With DFT-r2SCAN, we obtain for Co1 Cr2 S1 Se3 in Cm, monoclinic (at 300 K) a Λ_median of heat-carrying phonons of 24 nm, a median heat-carrier speed of 2.7 km/s and a median relaxation time of heat-carrying phonons of 8.4 ps.

With DFT-r2SCAN, we obtain for BiTaO4 in P-1 (at 300 K) a Λ_median of heat-carrying phonons of 7.3 nm, a median heat-carrier speed of 2.0 km/s and a median relaxation time of heat-carrying phonons of 4.3 ps.

With DFT-r2SCAN, we obtain for α-RuP4 in P21/c, monoclinic (at 600 K) a Λ_median of heat-carrying phonons of 38 nm, a median heat-carrier speed of 4.2 km/s and a median relaxation time of heat-carrying phonons of 7.9 ps.

Calculations on ScWF6 in R-3 (at 300 K) with r2SCAN+U yield a Λ_median of heat-carrying phonons of 13 nm, a median heat-carrier speed of 2.8 km/s and a median relaxation time of heat-carrying phonons of 4.2 ps.

With r2SCAN+U, we obtain for NiSb2O4 in P42/mbc (at 300 K) a Λ_median of heat-carrying phonons of 16 nm, a median heat-carrier speed of 1.9 km/s and a median relaxation time of heat-carrying phonons of 8.4 ps.

Calculations on kyawthuite (BiSbO4) in C2/c, monoclinic (at 300 K) with DFT-r2SCAN yield a Λ_median of heat-carrying phonons of 30 nm, a median heat-carrier speed of 2.3 km/s and a median relaxation time of heat-carrying phonons of 15 ps.

With DFT-r2SCAN, we obtain for alpha-MnSe in Fm-3m (at 300 K) a Λ_median of heat-carrying phonons of 11 nm, a median heat-carrier speed of 2.5 km/s and a median relaxation time of heat-carrying phonons of 3.8 ps.

Calculations on S3 Sc2 in Fddd, orthorhombic (at 600 K) with DFT-r2SCAN yield a Λ_median of heat-carrying phonons of 26 nm, a median heat-carrier speed of 3.3 km/s and a median relaxation time of heat-carrying phonons of 5.8 ps.

Calculations on Cu6 Nb1 Ta1 Te8 in P-4m2, tetragonal (at 600 K) with r2SCAN+rVV10 yield a Λ_median of heat-carrying phonons of 47 nm, a median heat-carrier speed of 1.7 km/s and a median relaxation time of heat-carrying phonons of 24 ps.

With DFT-r2SCAN, we obtain for B6 Mg4 O12 Se1 in I-43m, cubic (at 300 K) a Λ_median of heat-carrying phonons of 110 nm, a median heat-carrier speed of 4.4 km/s and a median relaxation time of heat-carrying phonons of 20 ps.

Calculations on rorisite (CaClF) in P4/nmm, tetragonal (at 600 K) with DFT-r2SCAN yield a Λ_median of heat-carrying phonons of 2.1 nm, a median heat-carrier speed of 2.9 km/s and a median relaxation time of heat-carrying phonons of 0.77 ps.

With r2SCAN+rVV10, we obtain for Mg2 S1 Te1 in R3m, rhombohedral (at 300 K) a Λ_median of heat-carrying phonons of 56 nm, a median heat-carrier speed of 2.3 km/s and a median relaxation time of heat-carrying phonons of 28 ps.

With r2SCAN+rVV10, we obtain for B1 F1 S1 in P21/m, monoclinic (at 600 K) a Λ_median of heat-carrying phonons of 4.0 nm, a median heat-carrier speed of 3.6 km/s and a median relaxation time of heat-carrying phonons of 1.0 ps.

With DFT-r2SCAN, we obtain for Al1 F6 In1 in R-3, rhombohedral (at 600 K) a Λ_median of heat-carrying phonons of 13 nm, a median heat-carrier speed of 3.2 km/s and a median relaxation time of heat-carrying phonons of 3.9 ps.

With DFT-r2SCAN, we obtain for antifluorite Mg2Sn in Fm-3m (at 300 K) a Λ_median of heat-carrying phonons of 32 nm, a median heat-carrier speed of 2.4 km/s and a median relaxation time of heat-carrying phonons of 14 ps.

With r2SCAN+rVV10, we obtain for Ag1 Ga5 Se8 in P-42m, tetragonal (at 300 K) a Λ_median of heat-carrying phonons of 31 nm, a median heat-carrier speed of 1.6 km/s and a median relaxation time of heat-carrying phonons of 17 ps.

Calculations on Ge1 Hf1 O4 in I41/a, tetragonal (at 600 K) with DFT-r2SCAN yield a Λ_median of heat-carrying phonons of 25 nm, a median heat-carrier speed of 3.2 km/s and a median relaxation time of heat-carrying phonons of 6.2 ps.

Calculations on Ga2 S1 Se2 in Imm2, orthorhombic (at 300 K) with r2SCAN+rVV10 yield a Λ_median of heat-carrying phonons of 63 nm, a median heat-carrier speed of 2.0 km/s and a median relaxation time of heat-carrying phonons of 27 ps.

With r2SCAN+U, we obtain for Al1 Cr2 O6 V1 in R3, rhombohedral (at 600 K) a Λ_median of heat-carrying phonons of 26 nm, a median heat-carrier speed of 4.8 km/s and a median relaxation time of heat-carrying phonons of 4.6 ps.

With r2SCAN+rVV10, we obtain for SrCa3Se4 in P4/mmm (at 300 K) a Λ_median of heat-carrying phonons of 32 nm, a median heat-carrier speed of 2.4 km/s and a median relaxation time of heat-carrying phonons of 13 ps.

With DFT-r2SCAN, we obtain for YNbO4 in P2/c (at 600 K) a Λ_median of heat-carrying phonons of 8.0 nm, a median heat-carrier speed of 3.3 km/s and a median relaxation time of heat-carrying phonons of 2.2 ps.

With r2SCAN+U, we obtain for Mg2 Ni1 O8 Ta2 in C2/c, monoclinic (at 300 K) a Λ_median of heat-carrying phonons of 40 nm, a median heat-carrier speed of 2.8 km/s and a median relaxation time of heat-carrying phonons of 14 ps.

With DFT-r2SCAN, we obtain for As2 La1 O8 Y1 in I-4, tetragonal (at 300 K) a Λ_median of heat-carrying phonons of 27 nm, a median heat-carrier speed of 3.1 km/s and a median relaxation time of heat-carrying phonons of 7.0 ps.

With DFT-r2SCAN, we obtain for Nd2 O6 W1 in P212121, orthorhombic (at 300 K) a Λ_median of heat-carrying phonons of 53 nm, a median heat-carrier speed of 2.4 km/s and a median relaxation time of heat-carrying phonons of 17 ps.

With DFT-r2SCAN, we obtain for H2 Hf1 S1 in R3m, rhombohedral (at 300 K) a Λ_median of heat-carrying phonons of 110 nm, a median heat-carrier speed of 3.0 km/s and a median relaxation time of heat-carrying phonons of 29 ps.

Calculations on C22H12MnO8 in P-1, triclinic (at 300 K) with r2SCAN+rVV10 yield a Λ_median of heat-carrying phonons of 14 nm, a median heat-carrier speed of 2.8 km/s and a median relaxation time of heat-carrying phonons of 4.4 ps.

With DFT-r2SCAN, we obtain for Be1 Cd1 S2 in P-4m2, tetragonal (at 600 K) a Λ_median of heat-carrying phonons of 26 nm, a median heat-carrier speed of 2.7 km/s and a median relaxation time of heat-carrying phonons of 11 ps.

Calculations on A-La2O3 (at 300 K) with DFT-r2SCAN yield a Λ_median of heat-carrying phonons of 12 nm, a median heat-carrier speed of 3.0 km/s and a median relaxation time of heat-carrying phonons of 4.3 ps.

With DFT-r2SCAN, we obtain for MgCdS2 in P-4m2 (at 300 K) a Λ_median of heat-carrying phonons of 120 nm, a median heat-carrier speed of 2.3 km/s and a median relaxation time of heat-carrying phonons of 58 ps.

With DFT-r2SCAN, we obtain for NdB3O6 in C2/c (at 300 K) a Λ_median of heat-carrying phonons of 17 nm, a median heat-carrier speed of 3.5 km/s and a median relaxation time of heat-carrying phonons of 5.0 ps.

Calculations on Pd1 Pt1 S2 in Pmna, orthorhombic (at 600 K) with DFT-r2SCAN yield a Λ_median of heat-carrying phonons of 65 nm, a median heat-carrier speed of 2.4 km/s and a median relaxation time of heat-carrying phonons of 24 ps.

Calculations on Ag1 Cu7 in Fm-3m, cubic (at 600 K) with DFT-r2SCAN yield a Λ_median of heat-carrying phonons of 2.6 nm, a median heat-carrier speed of 2.3 km/s and a median relaxation time of heat-carrying phonons of 1.1 ps.